Calculated properties

MACE-MPA-0 (machine-learned potential) run on CaO₆I₂ (No. 15) finished: formation energy = -1.26 eV/atom [observed: CaO6I2 (P21/c): formation enthalpy = -1.154 eV/atom (298 K)]
r2SCAN run on Zr₄Ti₂WBi (No. 38) finished: formation energy = 0.00 eV/atom